Co5Pt4 intermetallic (I4/mmm, #139) | DFT (r2SCAN) | density: 15.23 g/cm³ | energy above competing phases: 23 meV/atom | cohesive energy: 5.26 eV/atom | states at Fermi level: 0.78 per eV per atom
V9C2N4 (P-3c1, #165) | DFT (r2SCAN) | density: 6.05 g/cm³ | cohesive energy: 6.07 eV/atom | states at Fermi level: 0.345 per eV per atom
Mo2O3 (R-3c) | DFT (r2SCAN) | density: 7.62 g/cm³ | energy above competing phases: 27 meV/atom | cohesive energy: 5.81 eV/atom | states at Fermi level: 0.13 per eV per atom
LiScSi2O6 (C2/c, #15) | DFT (r2SCAN) | density: 3.07 g/cm³ | energy above competing phases: -5 meV/atom | cohesive energy: 6.37 eV/atom
copper magnesium gallium sulfide CuMg2GaS4 (Pmn21, #31) | DFT (r2SCAN) | density: 3.12 g/cm³ | energy above competing phases: 35 meV/atom | cohesive energy: 3.91 eV/atom
MnRu4Ga3 intermetallic (I4/mmm, #139) | OFR2 | density: 10.53 g/cm³ | states at Fermi level: 0.79 per eV per atom
Zr24W7N48Se (Cm) | DFT (r2SCAN) | density: 7.04 g/cm³ | energy above competing phases: 52 meV/atom | cohesive energy: 6.66 eV/atom
Ca2Cd3Se5 (I-4m2) | r2SCAN+rVV10 | density: 4.37 g/cm³ | energy above competing phases: 164 meV/atom | cohesive energy: 3.39 eV/atom